Computed values

1. 3R-MoSe₂ (R3m, rhombohedral), +0.5% [1-100] uniaxial strain: GFN1-xTB (tight binding) volume 20.2 Å³/atom
2. Cs₂Na₂OIBr (I4mm, tetragonal): r2SCAN+D3(BJ)-ATM calculated band gap 2.09 eV